Calculated properties

Crystal & Space group & Functional & Volume [Å³/atom] \\
\hline
SnAg & No. 194 & PBEsol & 22.5 \\
HgZn4S2Te3 & R3m & PET-MAD-S 1.6 (machine-learned potential) & 26.0 \\
CoPt3Se6 & R-3 & PET-OMat-S (machine-learned potential) & 20.8 \\
Ca$_4$Cu$_6$AlInSn$_8$ & No. 121 & r²SCAN & 22.0 \\
Ni5Co5Cu & Cm & PBEsol & 10.5 \\
Ti$_2$FeIr$_2$PdZn$_2$ & No. 115 & PBEsol & 13.5 \\
La2Y3GaSe4 & Cm & PET-OMAD-S (machine-learned potential) & 25.4 \\
Fe$_{10}$CoPd & No. 12 & EAM (force field) & 11.9 \\